Simulation summary

Formula, Symmetry, System, Functional, "avg. 1NN radial relaxation around the defect (+ outward, − inward) [angstrom]", max. displacement of host atoms [angstrom]
rhombohedral ordered PdGa₀.₂₅Al₀.₇₅, No. 146, "v_Ga× defect, supercell of 32 atoms", DFT (r2SCAN), -0.009, 0.049
monoclinic In8 S3 Se2 Te3, No. 8, "v_Te× defect (site 1 of 3), supercell of 48 atoms", DFT (r2SCAN), -0.501, 2.091
triclinic Al1 Ga5 P2 Sb4, No. 1, "P_Sb× defect (next to 4 Ga), supercell of 24 atoms", DFT (r2SCAN), -0.184, 0.202
Pb4SeTe3, C2/m, "neutral Te vacancy (site 1 of 3), 48-atom cell", DFT (r2SCAN), -0.147, 0.415
tetragonal Hf1 Mo1 Si4, No. 123, "v_Mo× defect, supercell of 24 atoms", DFT (r2SCAN), -0.045, 0.048
tetragonal Ag1 Pd1 Zr4, No. 123, "v_Pd× defect, supercell of 24 atoms", DFT (r2SCAN), -0.046, 0.049
monoclinic N2 O1 Zr2, No. 12, "v_Zr× defect (6-fold site), supercell of 30 atoms", DFT (r2SCAN), 0.131, 0.310
rhombohedral Al7 As1 P6, No. 160, "v_Al× defect (site 7 of 7), supercell of 56 atoms", DFT (r2SCAN), 0.050, 0.074